Calculated properties

formula & space group & case & functional & remark & result \\
\hline
Dy1 O6 Pr3 & R-3, no. 148 & - & GW (G0W0 from r2SCAN) & 4f levels left out & theoretical bandgap 5.79 eV \\
C2 Ni3 Ta6 V3 & Imm2, no. 44 & (101) facet & r²SCAN & on the Ta side of (101), next to Ta and V & r2SCAN dissociative adsorption energy of NH3 (adjacent fragments) -2.89 eV \\
Al3 C4 Hf2 & P6_3/mmc, no. 194 & - & PBEsol & - & ρ 7.72 g/cm3; formation energy ΔEcp relative to the most competing phases -4 meV atom⁻¹; density of states at the Fermi level 0.10 per eV per atom \\
Cs2 O8 W1 & P2_1/c, no. 14 & - & r2SCAN+rVV10 & - & minimum energy spacing between the highest and second-highest valence bands near the band edge 0.00 eV; hole effective mass in the lightest direction 25.94 mₑ; depth of the highest opposite-spin valence state below the valence band maximum 0.00 eV; vertical energy spacing from the valence band edge to the next band below 0.09 eV \\
Cu1 Rh3 Ti2 & P-3m1, no. 164 & (11-20) facet & r²SCAN & - & work function 4.55 eV \\
Hf2 In1 Mo1 & Fm-3m, no. 225 & (111) facet & r²SCAN & - & work function 4.00 eV \\
Ge1 Mo12 O48 Zn11 & C2, no. 5 & - & r2SCANh & - & ΔEf -1.95 eV per atom \\
Ge1 S2 & P6_3mc, no. 186 & - & vdW-DF-cx & - & magnetization M 0.00 μ_B/atom \\
Ca4 S3 Se1 & Pm-3m, no. 221 & - & r²SCAN & - & G 41 GPa; Young's modulus of elasticity 100 GPa \\
Fe5 Ni1 & Cmmm, no. 65 & - & r²SCAN & - & maximum on-site magnetic moment 2.94 μ_B; volume magnetization μ0M 2.45 T; magnitude of the spin polarisation P at the Fermi energy 33 %; FM stabilisation energy against the most favourable competing order 180 meV per magnetic atom \\
CuNb2Te4 & Pm & - & r2SCAN+rVV10 & - & ρ 7.36 g/cm3; formation energy ΔEcp relative to the most competing phases 18 meV atom⁻¹; cohesive energy 4.41 eV per atom; density of states at the Fermi level 0.43 per eV per atom \\
L12 Cu3Al & Pm-3m, no. 221 & (100) facet & r²SCAN & - & surface formation energy 1.77 J/m2 \\